With r2SCAN on r2SCAN+rVV10 geometries, we obtain for the 180° DW on (010) in o-Hf<sub>0.875</sub>Ti<sub>0.125</sub>O<sub>2</sub> (Pca21) (with the tetragonal pattern reversed and the polar layers in register, which is locally Pbca, one random arrangement of 168 sites) (remark: not checked against measurements) a wall energy of -11 mJ/m².
Calculations on the reaction Sc(N(CH3)2)3* → Sc(CH3NCH2)(N(CH3)2)2* + H* on Al/Sc-terminated Al3Sc(111) precovered with 15.3 Al per nm² (2.03 nm² cell) with RPBE//rev-vdW-DF2 (remark: the surface itself rearranges; an adsorbed state may be short-lived; the barrier may be far too high, as the path may not begin at the reactant's lowest pose; only an estimate, as no saddle converged) yield an activation barrier from the adsorbed reactant of 1.47 eV.
With r2SCAN ΔSCF on r2SCAN+rVV10 geometries, we obtain for an As atom (in AsH2; bonded to 2 H, and to 2 Al of the surface) of reacted AsH3 (split into AsH2 (on Al) and H (on N)) on clean (10-10)-oriented AlN surface (coverage 1.08 per nm²) (remark: not checked against measurements; other products may be lower) a core-level As 3d5/2 binding-energy shift (relative to As bonded to 3 H in gaseous AsH3) of -2.38 eV, an initial-state part of the As 3d5/2 shift (relative to As bonded to 3 H in gaseous AsH3) of -0.13 eV and a final-state (screening) part of the As 3d5/2 shift (relative to As bonded to 3 H in gaseous AsH3) of -2.25 eV.
Calculations on diffusion of the pair of substitutional W and a vacancy on Ni sites in bulk CsCl-type NiAl with r²SCAN (remark: not checked against measurements) yield a migration barrier of 2.73 eV.
Calculations on the product complex of the gas-phase silylation TaCp(CO)4 + SiH4 → Ta(SiH3)(CO)4 + CpH (singlet) with ωB97X-D3(BJ) yield an entropy at 298 K and 1 bar relative to the separated reactants of -144.9 J/(mol K) and a total Hirshfeld charge on the first reactant's atoms of 0.11 e.
With rev-vdW-DF2, we obtain for CH<sub>3</sub>OH adsorbed on the (0001) face of ruthenium already covered with 1.3 cyclopentadienyl ligands per square nanometer (1.59 nm² cell) a net Bader charge on the adsorbate of -0.01 e, a work function change on adsorption of -0.32 eV and a highest harmonic wavenumber of the adsorbate of 3423 cm-1.
Calculations on interstitial H (charge 0; as H on metal; nearest metals Zn at 1.7 Å, Ga at 1.9 Å, Ga at 2.6 Å, Zn at 2.8 Å and Ga at 3.4 Å) in amorphous gallium zinc oxide with an atomic Ga:Zn ratio of 2:1 with HSE (remark: not checked against measurements; a learned potential made the glass; the structure isn't a minimum in HSE06) yield an energy relative to the mean of the two neighbouring charge states (positive if this form is never stable, counting only the hydride at -1) of 2.10 eV.
With ωB97M-V/SMD//B3LYP-D4, we obtain for the second transition state in the aqueous cleavage of the Si-C bond of SiF3-C6H5 (a cluster model of a low-k film, as made or after a plasma) by HF (3 further explicit waters, etchant at 1 mol/L, associative path; at this point: Si-C breaks and 2 H transfers) a Si-C Wiberg bond order (bond to the leaving group) of 0.57, an intrinsic atomic orbital charge on the central Si of 2.00 e and an intrinsic atomic orbital charge on the leaving C of -0.55 e.
With optB88-vdW//rev-vdW-DF2, we obtain for SiH4 adsorbed on Si-terminated IrSi(011) (axes b < a < c) precovered with 5.7 F per nm² (1.57 nm² cell) (remark: the same calculation in rev-vdW-DF2 missed its lab check on clean surfaces; the surface itself rearranges; an adsorbed state may be short-lived; it may split as it lands; the layer has a lower arrangement that the search missed) an adsorption energy (negative if bound) of -0.58 eV.
With r²SCAN, we obtain for Ni on Mg's site in MgO (space group Fm-3m) (net spin 1 μB at charge +1 and 2 μB at charge 0) (remark: such barriers missed their lab check, and real ones can be far lower) a classical capture barrier from the configuration-coordinate curves (electron capture at charge +1) of 2.09 eV.
Calculations on an In atom (bonded to 5 O; 3.20 Å from the defect) at an O vacancy (charge +2; the missing O was bonded to 3 In; nearest metals In at 2.2 Å, In at 2.3 Å, In at 2.4 Å, In at 3.1 Å and In at 3.2 Å) in amorphous-phase In<sub>2</sub>O<sub>3</sub> with r²SCAN (remark: such values missed their lab check, which had only other elements; a learned potential made the glass) yield a quadrupole coupling C_Q of ¹¹⁵In of -288 MHz and a field-gradient asymmetry η of 0.41.
Calculations on a Cl atom (bonded to 2 Zn of the surface) of reacted HCl (split into Cl (on Zn) and H (on O)) on clean wurtzite ZnO(10-10) (coverage 0.75 per nm²) with r2SCAN ΔSCF on r2SCAN+rVV10 geometries (remark: its lab check passed, but had no case like this; other products may be lower) yield a core-level Cl 2p3/2 binding energy (from the vacuum level of the adsorbate-free surface, calibrated to one measured line) of 203.76 eV.
With rev-vdW-DF2, we obtain for the reaction RuCp2* → Ru(Cp)* + (Cp)* on Al-terminated RuAl(100) precovered with 6.2 CH3 per nm² (1.61 nm² cell) (remark: this method missed its lab check on clean surfaces' barriers; the saddle has no imaginary mode on a rigid slab; a lower path may have been missed; DFT didn't follow the whole path) an activation barrier from the adsorbed reactant of 2.30 eV and an energy of the transition state relative to the gas-phase reactant of 1.63 eV.
Calculations on a rhenium atom occupying an aluminum lattice site in sapphire (alumina) (charge +1, spin 3/2, about C3 symmetry, nucleus: Al with 6 O at 1.85 to 1.98 Å, 3.53 Å from the atom with the most spin, mean of 3 alike) with r2SCAN on HSE06 geometries (remark: the isotropic part lacks core polarization) yield an isotropic ²⁷Al hyperfine coupling a of 3.80 MHz and an axial ²⁷Al hyperfine coupling b (A∥ = a + 2b) of 0.64 MHz.
Calculations on an In atom (bonded to 5 O; 3.75 Å from the defect) at an O vacancy (charge 0; the missing O was bonded to 3 In; nearest metals In at 2.1 Å, In at 2.2 Å, In at 2.8 Å, In at 3.6 Å and In at 3.6 Å) in amorphous indium gallium zinc oxide with an atomic ratio of In:Ga:Zn = 10:1:1 with r²SCAN (remark: not checked against measurements; a learned potential made the glass; it may ionize in a larger cell; includes a lasting rearrangement of the glass; with the core hole its sign may differ) yield an initial-state In 1s binding-energy shift (relative to its element's mean in the defect-free film) of 0.33 eV and an initial-state In 1s binding-energy shift (relative to the same atom without the defect) of -0.11 eV.
Calculations on CO on bare t-W<sub>2</sub>N(001) (β-Mo<sub>2</sub>N structure type) (coverage 0.68 per nm², intact) with r2SCAN+rVV10 (remark: the surface is metastable, as it has a lower form) yield a deformation energy of the surface of 0.28 eV, a deformation energy of the adsorbate of 0.05 eV, an interaction energy of the deformed adsorbate and surface of -2.49 eV, a nonlocal dispersion term of the adsorption energy of -0.13 eV, a zero-point energy change on adsorption of 0.08 eV and a highest harmonic wavenumber of the adsorbate of 1967 cm-1.
With PBEsol on r2SCAN+rVV10 geometries, we obtain for a vacuum-separated Hf<sub>0.5</sub>Zr<sub>0.5</sub>O<sub>2</sub> (001) slab containing 5 cation planes and constructed from the antipolar orthorhombic structure (space group Pbca) (indexed on a 10.0 × 5.2 × 5.1 Å cell, Hf and Zr in alternate planes, bare) (remark: not checked against measurements; it may have no barrier to the lower form; only metastable) a surface energy (mean of both faces) of 1.8 J/m2, an energy relative to the bulk monoclinic (P21/c) phase of 622.7 meV per cation and a magnitude of the difference between its faces' vacuum levels of 0.00 eV.
Calculations on SiH<sub>2</sub>Cl adsorbate on delta-Ni<sub>2</sub>Si(100) indexed with b < a < c, Ni termination, precovered with CO at 5.7 nm⁻² (1.05 nm² cell) with r2SCAN+rVV10//rev-vdW-DF2 (remark: the same calculation in rev-vdW-DF2 missed its lab check on clean surfaces; the layer rearranges into a higher form than its reference, and a lower one may exist) yield a formation energy (against SiH4(g), HCl(g) and H2(g)) of -2.23 eV and a change in adsorption energy from the clean surface (positive if weaker) of 0.84 eV.
Calculations on a surface Si atom (bonded to 4 Ti and 3 Si, and to N of the adsorbate; 0.1 Å below the adsorbate-free surface's top heavy atom) beside intact adsorbed NH on bare C54-TiSi2(001) (coverage 0.64 per nm²) with RPBE ΔSCF on r2SCAN+rVV10 geometries (remark: its lab check passed, but had no case like this; the thin slab distorts; the surface is metastable, as it has a lower form) yield a core-level Si 2p3/2 binding energy (from the Fermi level, calibrated to one measured line) of 99.88 eV and a core-level Si 2p3/2 binding-energy shift (relative to the substrate's own line) of 0.80 eV.
With r2SCAN ΔSCF on r2SCAN+rVV10 geometries, we obtain for an F atom (in F4S, which has no bond to the surface; bonded to S; one of 2 alike) of reacted SF6 (split into F4S (with no bond to the surface) and 2 × F (on Si)) on Si0.5Ge0.5(100), with OH on each dimer's Si and H on its Ge, on alternate sides of the row (coverage 0.82 per nm²) (remark: not checked against measurements; one random arrangement of the alloy; other products may be lower; less sure, as electrons probably drifted into a level that the hole pulls down) a core-level F 1s binding-energy shift (relative to F bonded to S in gaseous SF6) of -2.02 eV and a final-state (screening) part of the F 1s shift (relative to F bonded to S in gaseous SF6) of -2.13 eV.
Calculations on the reaction Mn(CH3CN)2* + 2 Cl* → Mn vacancy + MnCl2(CH3CN)2(g) at a top Mn atom (originally bonded to 5 Cl) on (10-14)-oriented MnCl<sub>2</sub> surface (1.58 nm² cell) with rev-vdW-DF2//r2SCAN+rVV10 (remark: not checked against measurements; a state may be metastable) yield a desorption energy of the etch product of 2.16 eV.
With transition-state theory on r2SCAN+rVV10, we obtain for the reaction Si-N + HBr → Si-Br + H-N of one molecule with one Si-N bond in vitreous Hf<sub>2</sub>Si<sub>2</sub>O<sub>5</sub>N<sub>2</sub> (at one 1.78 Å bond picked for a low transition state, with the attacked Si bonded to 2 O and 2 N, and the leaving N to 1 Si and 3 Hf at angles of 98°, 112° and 136° to the bond) (remark: not checked against measurements; a learned potential made the glass; other bonds change too; the highest of 2 saddles; includes the molecule's move from another atom, where it may react more easily; rough, as the saddle's unstable mode wasn't resolved; a higher saddle may lie on the way; no tunnelling or back reaction) a log10 of the prefactor in s⁻¹ (including the zero-point term, 25 °C) of 11.0, a log10 of the prefactor in s⁻¹ (including the zero-point term, 400 °C) of 11.6 and a log10 of the prefactor in s⁻¹ (including the zero-point term, 900 °C) of 11.8.
Calculations on HF<sub>2</sub>⁻-mediated scission of the Sn–O bond of Sn(OH)<sub>3</sub>–OGa(OH)<sub>2</sub>(H<sub>2</sub>O) in water (cluster model for In/Ga/Zn/Sn oxides like IGZO and ITO) (3 further explicit waters, etchant at 1 mol/L, a path on which the metal first binds the new group) with ωB97M-V/SMD//B3LYP-D4 (remark: this method missed its lab check; includes the metal's uptake of water; the metal may hold too few waters; forms with a further bridge, which can be much lower, were left out) yield a Gibbs energy of the reactant complex relative to the separated reactants (25 °C) of -67.6 kJ/mol, a Gibbs energy of the first transition state relative to the separated reactants (Sn-F forms and H transfer, 25 °C) of -35.4 kJ/mol and a Gibbs energy of the second transition state relative to the separated reactants (Sn-O breaks, 25 °C) of -48.5 kJ/mol.
Calculations on a vacuum-separated ZrO<sub>2</sub> (001) slab containing 6 cation planes and constructed from the antipolar orthorhombic structure (space group Pbca) (indexed on a 10.1 × 5.3 × 5.1 Å cell, bare, doped with 1 La for Zr and 1 interstitial H per 53 Å² cell, dopants in the middle layers) with r2SCAN+rVV10 (remark: not checked against measurements) yield a mean change on doping in the bond vectors of cation layer 1 (counted from the surface, mean of both faces) of 0.18 Å, a mean change on doping in the bond vectors of cation layer 2 (counted from the surface, mean of both faces) of 0.17 Å and a mean change on doping in the bond vectors of cation layer 3 (counted from the surface, mean of both faces) of 0.17 Å.